Calculated properties

Q: What does CCSD(T)//ωB97X-D3(BJ) give for the gas-phase dissociation B(NH2)2 → B(NH2) + NH2 (remark: not checked against measurements)?
A: The energy required to break the bond at T = 0 K is 3.79 eV.

Task: estimate the ωB97X-D3(BJ) result for the first-order saddle point on the gas-phase protolysis pathway from MoOCl₄ + N₂H₄ to MoO(NH₂NH)Cl₃ + HCl (singlet path).
Answer: modulus of the imaginary frequency ω‡ 947 cm⁻¹ and net Hirshfeld charge on the first reactant moiety -0.41 e

Q: What does r2SCAN give for the Σ29 (520)[001] symmetric tilt grain boundary in CsCl-type RuAl (remark: not checked against measurements; a lower structure may exist)?
A: The grain boundary energy is 1.418 J/m² and the excess volume per unit area is 0.29 angstrom.

Q: What does rev-vdW-DF2 give for Si(CH₃)₂(OH)* → Si(CH₃)₂* + OH* on Ru(0001) (remark: not checked against measurements)?
A: The energy of reaction with all species adsorbed separately is 0.34 eV.

Task: estimate the r2SCAN+rVV10 result for P21/c Hf₀.₅Zr₀.₅O₂ with 6.25% of the cations replaced by Al, charge-balanced by O vacancies at 1.56% site concentration (clamped to the polar phase's (111) plane at +1% biaxial strain, in its own lowest orientation, one quasi-random Hf15Zr15Al2O63 cell) (remark: the monoclinic phase is strongly distorted).
Answer: density (ρ) 7.593 g/cc and effective polar phonon wavenumber 230 cm⁻¹

Q: What does RPBE at r2SCAN's lattice give for N on the Si site in beta-silicon nitride [#176] (charge 0, C1 symmetry) (remark: further local modes may be missing)?
A: The average distance between the defect N atom and 3 neighboring N atoms is 1.452 angstrom.

Q: What does r2SCAN give for interstitial O in a stack of monoclinic HfO2(001) between Ti3AlC(001) electrodes (4.1 Å inside the electrode from interface 1, 7.5×10¹³ per cm²) (remark: one site in one model)?
A: The minimum bond length at the O atom (O–Al bond) is 1.83 angstrom and the Bader charge on O is -1.63 e.

Task: estimate the r2SCAN ΔSCF on r2SCAN+rVV10 geometries result for a Br atom (bonded to 3 Ir of the surface) of reacted HBr (split into Br (on Ir) and H (on Ir)) on clean (111) surface of iridium (coverage 0.98 per nm²) (remark: other products may be lower).
Answer: binding energy E_b of the bromine 3d5/2 level with respect to the Fermi energy after calibration to one experimental line 69.24 eV

Task: estimate the r2SCAN-D4//ωB97X-D3(BJ) result for the polar dissociation of an isolated CHClI molecule to CClI⁺ and H⁻ by electron impact (remark: not checked against measurements).
Answer: thermochemical onset at 0 K 11.53 eV

Task: estimate the rev-vdW-DF2 result for the sublimation of BiI₃ (layered structure, space group R-3, 2 formula units per primitive cell) (remark: this method missed its lab check on differences between like compounds).
Answer: zero-point energy change on sublimation -1.2 kJ mol⁻¹

Task: estimate the rev-vdW-DF2 result for an adlayer of CN on Al/Rh-terminated RhAl(110) (1.01 nm² cell).
Answer: φ (coverage 5.9 nm⁻²) 6.50 eV, q_Bader per adsorbate (average, 5.9 nm⁻²) -0.83 e, φ (coverage 7.9 nm⁻²) 6.98 eV, q_Bader per adsorbate (average, 7.9 nm⁻²) -0.75 e, φ (coverage 15.8 nm⁻²) 8.85 eV and q_Bader per adsorbate (average, 15.8 nm⁻²) -0.55 e

Q: What does r2SCAN+rVV10//rev-vdW-DF2 give for the reaction 27/4 RhSi(s) + [RhCl3]2(g) → 7/4 Rh5Si3(s) + 3/2 SiCl4(g) (remark: this method missed its lab check, putting depositions too far uphill)?
A: The electronic energy of reaction is -7.41 eV, the thermodynamic driving force as ΔG of reaction at 200 °C, each gas at 1 bar is -7.65 eV, the thermodynamic driving force as ΔG of reaction at 300 °C, each gas at 1 bar is -7.70 eV and the thermodynamic driving force as ΔG of reaction at 400 °C, each gas at 1 bar is -7.74 eV.

Q: What does RPBE ΔSCF on r2SCAN+rVV10 geometries give for a C atom (in C4H10AlO; bonded to H, O and 2 C) of reacted AlMe2(OiPr) (split into C4H10AlO (on Ni and Si) and CH3 (on Si)) on bare Pnma-NiSi(010) (shortest cell edge along b) (coverage 0.44 per nm²) (remark: its lab check passed, but had no case like this; the thin slab distorts; the surface is metastable, as it has a lower form; other products may be lower)?
A: The binding energy E_b of the carbon 1s level with respect to the Fermi energy after calibration to one experimental line is 286.75 eV.

Task: estimate the ωB97X-D3(BJ) result for the activated complex through which TaF₅ and SiCl₄ exchange ligands in the gas phase to form TaClF₄ and SiCl₃F (singlet path).
Answer: Si-F distance (forming bond) 1.79 angstrom and Mayer bond order of the forming Si-F bond 0.65

Task: estimate the HSE06 ΔSCF on r2SCAN geometries result for As at a substitutional site in c-silicon (charge +1, atom: Si with 3 Si at 2.36 Å and 1 As at 2.42 Å, 2.4 Å from the defect) (remark: such values missed their lab check; one k-point can split like atoms by about 0.3 eV; the frozen core may make Si's shifts 10 to 20% too large).
Answer: ΔBE(Si 2p) vs. defect-free bulk 0.82 eV

Q: What does r2SCAN give for an O atom (bonded to 3 In and 1 Zn; 2.80 Å from the defect) at an O vacancy holding two H (charge 0; as two H on metals; the missing O was bonded to 4 In; nearest metals In at 2.3 Å, In at 2.6 Å, In at 2.6 Å, In at 2.8 Å and Zn at 3.0 Å) in amorphous oxide of In and Zn in the atomic ratio 1:2 (remark: such values missed their lab check; a learned potential made the glass)?
A: The C_Q(¹⁷O) is 2.35 MHz and the η_Q is 0.44.

Q: What does HSE06 on r2SCAN+rVV10 geometries give for a t-HfO₂ (110) slab in vacuum (P42/nmc, 6 cation layers) (indexed on a 3.6 × 3.6 × 5.2 Å cell, with 4 H2O taken up on each face per 26 Å² cell) (remark: not checked against measurements; some molecules are loosely bound and turn easily; sensitive to the arrangement of H)?
A: The abs(E_vac(top face) − E_vac(bottom face)) is 0.01 eV.

Q: What does r2SCAN+rVV10 give for the reaction Si-F + HCl → Si-Cl + HF of one molecule with one Si-F bond in fluorosilicate glass (SiOF) with 7% F (modelled as Si36F8O68) (at one 1.57 Å bond picked as typical, with the attacked Si bonded to 1 F and 3 O, and the leaving F to 1 Si) (remark: barely checked against measurements; the glass is a bond-switching model; probably about 0.2 eV too low, to judge by coupled cluster on molecules)?
A: The transition-state energy relative to the gas-phase molecule and pristine glass is 1.52 eV and the energy barrier relative to the most stable pre-reaction complex at the bond is 1.94 eV.

Q: What does rev-vdW-DF2 give for MoF₆ adsorbed on the (110) facet of Mo₅Si₃ with Si as the terminating layer (remark: this method missed its lab check)?
A: The adsorption energy (negative values indicate binding) is -1.53 eV and the formation energy relative to Mo(s), HF(g) and H₂(g) is -2.97 eV.

Task: estimate the LAK on r2SCAN geometries result for an In atom (bonded to 5 O; 3.51 Å from the defect) at an O vacancy (charge 0; the missing O was bonded to 2 In, 1 Ga and 1 Zn; nearest metals Ga at 1.3 Å, In at 2.0 Å, In at 2.4 Å, Zn at 2.5 Å and In at 3.5 Å) in amorphous In-Ga-Zn oxide (In:Ga:Zn = 4:1:1) (remark: such values missed their lab check, which had only other elements; a learned potential made the glass).
Answer: nuclear quadrupole interaction constant C_Q(¹¹⁵In) -188 MHz

Task: estimate the r2SCAN with a full core hole result for an O atom (neighbours Ga at 1.88 Å (which has 5 O), In at 2.15 Å (5 O), In at 2.16 Å (5 O), In at 2.33 Å (7 O)) in amorphous oxide of In and Ga in the atomic ratio 1:1 (defect-free, quenched sample 1, 1 eV broadening, energy scale calibrated to ZnO's measured peak) (remark: such values missed their lab check; a learned potential made the glass).
Answer: leading-edge position of the O K-edge XAS at σ_abs = 0.25 Mb 532.11 eV, intensity-weighted mean energy of the O K-edge absorption (528–548 eV) 538.62 eV, O K-edge XANES peak energy (peak 1 of 3) 534.3 eV, O K-edge XAS peak position (peak 2 of 3) 537.8 eV and O K-edge XAS peak energy E_peak (3rd of 3) 541.5 eV

Q: What does r2SCAN give for a complex of an O monovacancy and a N-for-O substitution in rutile tin dioxide [#136] (charge +1, atom: Sn with 1 N at 1.99 Å and 4 O at 1.99 to 2.07 Å, 2.0 Å from the defect)?
A: The net Bader charge on Sn in the ground state is 2.38 e and the change in Sn Bader charge relative to the perfect crystal is -0.20 e.

Q: What does PBEsol give for polar orthorhombic (Pca21) HfO2 with Ta on 12.5% of the cation sites and N on 6.25% of the anion sites (stress-free, one quasi-random Hf28Ta4O60N4 cell) (remark: not checked against measurements)?
A: The mean electronic dielectric constant is 5.53.

Task: estimate the r2SCAN ΔSCF on r2SCAN+rVV10 geometries result for a surface Ta atom (bonded to H and 5 N, and to Si of the adsorbate; 0.6 Å below the adsorbate-free surface's top heavy atom; one of 2 alike) beside reacted Si2H6 (split into 2 × SiH3 (on Ta)) on bare cubic TaN(100), distorted (coverage 0.65 per nm²) (remark: its lab check passed, but had no case like this; the thin slab distorts; the surface is metastable, as it has a lower form; the slab is probably too thin, so it may be 0.4 eV off; other products may be lower).
Answer: ΔBE(Ta 4f7/2) vs. the substrate peak -0.24 eV, Ta 4f7/2 initial-state shift vs. the substrate line -0.35 eV and Ta 4f7/2 XPS shift due to final-state effects, measured from the substrate's own peak 0.11 eV

Task: estimate the HSE06-D3(BJ)//r2SCAN+rVV10 result for the reaction O-HfI3* + H2O + H2O → O-HfI2(OH)* + HI + H2O (co-reactant's ligand exchange; following O-H* + HfI4 → O-HfI3* + HI; the grafted Hf is bonded to one O and one OH of the surface) on α-cristobalite SiO₂(101) with 4.9 single Si-OH groups per nm² (1.63 nm² cell) (remark: not checked against measurements).
Answer: E_ads of both co-adsorbed molecules before reaction (negative if bound) -1.74 eV and energy of the separated products relative to the separated reactants 0.24 eV

Task: estimate the r2SCAN+rVV10 result for a Pca2_1 ZrO₂ (101) slab in vacuum (4 cation layers) (polar axis c, with 1 × (F⁻ added on the positive face and O replaced by F on the negative face) per 37 Å² cell) (remark: the same calculation in HSE06 missed its lab check; the k-mesh can miss a band edge).
Answer: IP (bulk VBM, P⁺ surface) 7.16 eV and ionization energy (IE) from the bulk VBM at the face with negative polarization charge 7.85 eV

Task: estimate the rev-vdW-DF2//r2SCAN+rVV10 result for the reaction SiH(NMe2)3 → Si(NMe2)3* + H* (SiH(NMe2)3 = tris(dimethylamino)silane) at a full inhibitor layer of butanethiol (bound by BuSH → C4H9* + S* + ½ H2; 2.7 per nm²) on bare W(110) (1.48 nm² cell) (remark: not checked against measurements).
Answer: transition-state energy relative to the separated reactants 0.94 eV, ΔE‡ (from the adsorbed state) 1.75 eV and reaction energy from the separated reactants to the adsorbed products -0.54 eV

Task: estimate the PBE0-D3(BJ)/SMD//B3LYP-D4 with 12 explicit outer waters result for the substitution of C₂H₂N₃⁻ for H₂O in aqueous [In(H₂O)₆]³⁺ to form [In(C₂H₃N₃)(OH)(H₂O)₄]²⁺ (ligand, in any protonation state: 1,2,3-triazole) (remark: the same calculation in ωB97M-V/SMD missed its lab check; the method's mean absolute error on like measurements is 2.2 log units).
Answer: log K for binding at 25 °C 7.5

Q: What does ωB97M-V/SMD//B3LYP-D4 give for the OH⁻-induced cleavage in water of the Si-Cl bond of Si(OSiH₃)₂(OH)-Cl (a model cluster for SiO₂ containing Cl residues) (3 further explicit waters, etchant at 1 mol/L, direct path with no adduct) (remark: this method missed its lab check)?
A: The free energy of the pre-reaction complex with respect to the isolated reactants at 25 °C is -31.2 kJ mol⁻¹, the Gibbs free energy of the transition state (Si–O formation, Si–Cl cleavage, 3 H transfers) relative to the separated reactants at 25 °C is 14.8 kJ mol⁻¹ and the Gibbs free energy change from the separated reactants to the product complex at 25 °C is -115.9 kJ mol⁻¹.

Task: estimate the r2SCAN result for bulk SnO₂ (P42/mnm) in which Ti substitutes for 6.25 mol% of the Sn (dopant density 1.7×10²¹ cm⁻³) (periodic array of neutral dopants, at the undoped r2SCAN lattice, no spin-orbit coupling) (remark: not checked against measurements).
Answer: mean energy of the lowest Ti d level in the conduction band (above the valence band edge) 2.88 eV, bottom of the lowest Ti d level in the conduction band (above the valence band edge) 2.81 eV, top of the lowest Ti d level in the conduction band (above the valence band edge) 2.92 eV, filling of the lowest Ti d level in the conduction band 0.0 % and share on Ti of the lowest Ti d level in the conduction band 79 %

Task: estimate the B2GP-PLYP-D3(BJ)//ωB97X-D3(BJ) result for the gas-phase dissociative ionization e⁻ + SiMe3(acac) → SiMe3⁺ + acac + 2 e⁻ (acac: acetylacetonato) (remark: not checked against measurements).
Answer: thermochemical onset at 0 K 10.44 eV

Task: estimate the HSE06 result for a Si-for-Al substitution in alpha-alumina [#167] (in its lowest form at each charge) (remark: not checked against measurements).
Answer: relaxation volume ΔV_rel of the +1 charge state, Fermi energy at the valence band edge -2.5 Å3, relaxation volume for q = +1, E_F at the CBM 5.7 Å3, change in formation energy per unit tensile biaxial strain in the (001) plane for charge state +1 with the Fermi level at the valence band maximum 152 meV/% and dE^f/dε under [100] uniaxial tension, charge state +1, E_F = E_V 53 meV/%